Calculated properties

At the DFT-r2SCAN level, Mg at the Σ11 (113)[1-10] symmetric tilt grain boundary in fcc Cu (substituting on the most open Cu site, one solute atom per 0.85 nm²) (remark: this method missed its lab check) shows a segregation energy from a substitutional site in bulk Cu (negative if bound) of -0.24 eV.